DFT results

| formula | symmetry | system | method | result | experiment |
|---|---|---|---|---|---|
| beta-MoSi₂ | No. 180 | point defect P_Si, 16.7% P | r²SCAN | lattice constant a 4.592 Å; lattice constant c 6.607 Å; mean distance from the doped site to its 10 nearest neighbours 2.612 Å; change in volume per atom 0.456 % | - |
| InGa₃AlBP₆ | No. 1 | - | r²SCAN | lattice constant a 5.406 Å; lattice constant b 6.534 Å; lattice constant c 7.593 Å | - |
| scheelite-type BaWO4 | I41/a | - | GGA-PBE | lattice constant a 5.713 Å; lattice constant c 12.94 Å | a = 5.63, c = 12.73 Å (H0_4 type) |
| ordered Sc₀.₇₅In₀.₂₅N | No. 166 | - | GGA-PBE | lattice constant a 3.240 Å; lattice constant c 31.45 Å; density 5.328 g/cm³; mean distance to the nearest neighbour 2.270 Å; shortest distance between two atoms 2.249 Å | - |
| PbBrI | No. 160 | - | rev-vdW-DF2 | lattice constant a 4.502 Å; lattice constant c 20.14 Å; density 5.834 g/cm³; mean distance to the nearest neighbour 3.126 Å; mean spacing of the layers 6.714 Å | - |
| TiMg | Pm-3m | - | GGA-PBEsol | lattice constant a 3.325 Å; density 3.261 g/cm³; mean distance to the nearest neighbour 2.879 Å; shortest distance between two atoms 2.879 Å | - |
| MgCd₂Zn₃O₆ | No. 156 | - | LDA | lattice constant a 3.290 Å; lattice constant c 16.33 Å | - |
| ordered Ta₀.₅Nb₀.₅N | No. 25 | point defect C_N (next to 2 Nb and 4 Ta), 1 in 16 | LDA | lattice constant a 2.847 Å; lattice constant b 2.922 Å; lattice constant c 5.064 Å; mean distance from the doped site to its 6 nearest neighbours 2.208 Å; change in volume per atom 0.259 % | - |
| ScHf₃ | No. 194 | point defect Y_Sc, 1 in 6 | GGA-PBE | lattice constant a 6.463 Å; lattice constant c 5.071 Å; mean distance from the doped site to its 12 nearest neighbours 3.226 Å; change in volume per atom 1.210 % | - |
| CdI2-type HfSe₂ | - | under +0.8% of biaxial strain in the (0001) plane | PBE+D3(BJ) | lattice constant a 3.745 Å; lattice constant c 6.056 Å | unstrained HfSe2 (CdI2 type, P-3m1): a = 3.748 Å |
| rhombohedral As | - | - | PBE+D3(BJ) | lattice constant a 3.787 Å; lattice constant c 10.14 Å; density 5.926 g/cm³; mean distance to the nearest neighbour 2.538 Å; mean distance from As to its 3 nearest neighbours 2.538 Å | a = 3.768, c = 10.574 Å (arsenic type), density 5.72 g/cm³ (A7, 298 K) |
| rhombohedral Sb | - | point defect Ge_Sb, 1 in 32 | GGA-PBEsol | lattice constant a 4.289 Å; lattice constant c 11.10 Å; mean distance from the doped site to its 6 nearest neighbours 2.999 Å; change in volume per atom -0.993 % | - |